formula  space group  system  functional  remark  result
BaZnO2 (barium zincate)  P3121  -  r²SCAN  -  electronic contribution to the dielectric constant 3.88; ε_ionic 9.72; RI 1.97; optical birefringence 0.012; sub-bandgap reflectance 0.106; electronic dipole polarizability 7.85 Å³ per formula unit
PtSnS  Pca21  at 600 K  r²SCAN  -  50% quantile of the κ_L-weighted phonon frequency distribution 57 cm-1; 90% quantile of the κ_L-weighted phonon frequency distribution 98 cm-1
ZrCa6Se8  Fm-3m  -  r²SCAN+rVV10  -  per-axis rms displacement of Ca atoms from equilibrium at 298 K 0.098 Å; per-axis rms displacement of Zr atoms from equilibrium at 298 K 0.093 Å; per-axis rms displacement of Se atoms from equilibrium at 298 K 0.091 Å
LuCu2O4  C2/c  at 600 K  r²SCAN  -  50% quantile of the κ_L-weighted phonon frequency distribution 62 cm-1; 90% quantile of the κ_L-weighted phonon frequency distribution 187 cm-1
CaGeIrO6  P-31c  evaluated at temperature T = 600 K  r²SCAN  -  50% quantile of the κ_L-weighted phonon frequency distribution 74 cm-1; 90% quantile of the κ_L-weighted phonon frequency distribution 148 cm-1
ZrMgBa2S5  Cmc21  -  r²SCAN  -  n (E ∥ a) 2.469; refractive index n_b (E ∥ b) 2.404; refractive index for light polarized along the c axis 2.234
HfP2 (hafnium diphosphide)  Pnma  electron transport  r²SCAN + spin-orbit coupling  The undoped crystal's own electrons and holes change the coefficient by 10 μV/K or more up to 10²¹ per cm³ at 300 K, up to 10²¹ at 600 K and up to 10²¹ at 900 K, and the second set's often at heavier doping and lower temperature too. Those values hang on the overlap, and on giving electrons and holes the same relaxation time. r2SCAN can close a real gap. HSE06 gives these bands no gap  Seebeck coefficient at 900 K and a carrier concentration of 1e+18 cm⁻³ -9 uV/K; Seebeck coefficient at 900 K and a carrier concentration of 1e+19 cm⁻³ -9 uV/K; Seebeck coefficient at 900 K and a carrier concentration of 1e+20 cm⁻³ -11 uV/K; Seebeck coefficient at 900 K and a carrier concentration of 1e+21 cm⁻³ -30 uV/K
Ag3PO4 (silver phosphate)  R3c  -  r²SCAN  -  static dielectric constant 15.6
ZrSn2Se4  Pbam  -  r²SCAN+rVV10  -  average on-site harmonic force constant for zirconium 123 N/m; average on-site harmonic force constant for tin 83 N/m; average on-site harmonic force constant for selenium 97 N/m
MgCu2SiS4  I-42m  evaluated at temperature T = 600 K  r²SCAN  -  a-axis lattice thermal conductivity of a single 100 nm grain 1.9 W/m-K; lattice contribution to the thermal conductivity along b within one grain of size 100 nm 1.9 W/m-K; lattice thermal conductivity along the c axis within a single 100 nm grain 1.4 W/m-K
C5H5N2NaO4  P-1  -  r²SCAN + spin-orbit coupling  -  Seebeck coefficient S of the undoped material in its most conductive direction at 900 K 40 uV/K; intrinsic S at T = 900 K along the principal axis with the second-largest σ 1096 uV/K; intrinsic S at T = 900 K along the principal axis with the smallest σ 692 uV/K
Ba3Te2S  P-3m1  holes  HSE06 + spin-orbit coupling  -  Seebeck coefficient at 900 K and a carrier concentration of 1e+18 cm⁻³ 618 uV/K; Seebeck coefficient at 900 K and a carrier concentration of 1e+19 cm⁻³ 421 uV/K; Seebeck coefficient at 900 K and a carrier concentration of 1e+20 cm⁻³ 239 uV/K; Seebeck coefficient at 900 K and a carrier concentration of 1e+21 cm⁻³ 114 uV/K
Sb4Te3  R-3m  evaluated at temperature T = 300 K  r²SCAN+rVV10  metallic, and in good metals electrons carry most of the heat; the lattice part leaves out scattering by electrons, so may be too high  phonon thermal conductivity (κ_ph) 1.6 W/m-K; lattice thermal conductivity without isotope scattering 1.6 W/m-K; lattice thermal conductivity including grain-boundary scattering (100 nm grains) 1.4 W/m-K; lattice component of thermal diffusivity 1.3 mm²/s; heat capacity at constant volume (C_v) 1.26 MJ/(m³ K); anharmonic phonon line width in % of frequency (heat-capacity-weighted average) 2.5
ZnBeGe2As4  I-4  Zn 2p3/2 photoelectron line  HSE06  -  binding energy with respect to the top of the valence band 1018.55 eV
Fe2Zr3Si3  Cmcm  -  r²SCAN  -  root mean square displacement (RMSD) of Si along the crystallographic a axis at 298 K 0.065 Å; √⟨u_b²⟩ of Si at 298 K 0.075 Å; u_rms of Si along c at 298 K 0.066 Å
RuScGe  P-62m  -  r²SCAN  -  superconducting pairing gap 0.019 meV; superconducting London penetration depth 80 nm; ξ 3300 nm; phonon-enhanced Sommerfeld coefficient 3.0 mJ/(K² mol of formula units); N_↑(E_F) + N_↓(E_F) 0.31 per eV per atom; unscreened plasma energy ħω_pl 2.9 eV
half-Heusler NiTmSb  -  -  r²SCAN  signs depend on the cell's orientation  41 component of the linear electro-optic tensor r 2.24 pm/V
BeGeSb2  I-42d  -  r²SCAN+rVV10  -  heat capacity per unit mass at 300 K 0.272 J g⁻¹ K⁻¹
Ba3HfSn2O9  P-3m1  at 300 K  r²SCAN  -  50% quantile of the κ_L-weighted phonon frequency distribution 68 cm-1; 90% quantile of the κ_L-weighted phonon frequency distribution 259 cm-1
YZnSbO  P4/nmm  at 600 K  r²SCAN  -  median phonon mean free path for heat conduction 2.4 nm; median heat-carrier speed 2.4 km/s; median phonon scattering time for heat-carrying modes 1.2 ps
LiNH3I  Cmc21  p-type transport  r²SCAN + spin-orbit coupling  -  Seebeck coefficient at 900 K and a carrier concentration of 1e+18 cm⁻³ 773 uV/K; Seebeck coefficient at 900 K and a carrier concentration of 1e+19 cm⁻³ 575 uV/K; Seebeck coefficient at 900 K and a carrier concentration of 1e+20 cm⁻³ 377 uV/K; Seebeck coefficient at 900 K and a carrier concentration of 1e+21 cm⁻³ 187 uV/K
BaMn2F6  P-31m  -  r²SCAN+U  -  calculated energy band gap 3.42 eV
CsCO2N5  C2/c  electrons  HSE06 + spin-orbit coupling  The electrons are so heavy that they may hop rather than move in bands, which the calculation assumes  Seebeck coefficient at 600 K and a carrier concentration of 1e+18 cm⁻³ -851 uV/K; Seebeck coefficient at 600 K and a carrier concentration of 1e+19 cm⁻³ -652 uV/K; Seebeck coefficient at 600 K and a carrier concentration of 1e+20 cm⁻³ -454 uV/K; Seebeck coefficient at 600 K and a carrier concentration of 1e+21 cm⁻³ -257 uV/K
MgBiO3  R3  p-type transport  HSE06 + spin-orbit coupling  -  max. power factor/τ (T = 300 K) 13 ×10¹⁰ W/(m K² s); max. power factor/τ (T = 600 K) 22 ×10¹⁰ W/(m K² s); max. power factor/τ (T = 900 K) 25 ×10¹⁰ W/(m K² s)